Computed values

AgCd in Pm-3m, neutral Cd vacancy, 32-atom cell by GGA-PBEsol => density of states within about 0.4 eV of the Fermi level 0.281 states/eV per atom
Ir, Pd at a substitutional site, sublattice concentration 1/27 by GGA-PBE => density of states within about 0.4 eV of the Fermi level 0.985 states/eV per atom
Bi2Rb in I41/amd by GGA-PBEsol => density of states within about 0.4 eV of the Fermi level 0.542 states/eV per atom
PtVSi in F-43m by LDA => density of states within about 0.4 eV of the Fermi level 0.893 states/eV per atom